Simulation summary

## Fe2TlS2 (I4/mmm)
AM05 results
average volume per atom: 16.9 Å3/atom

## Pb4SSe2Te (R-3m, rhombohedral), ordered, space group R3m, 40% unlike pairs
GFN1-xTB (tight binding) results
average volume per atom: 26.2 Å3/atom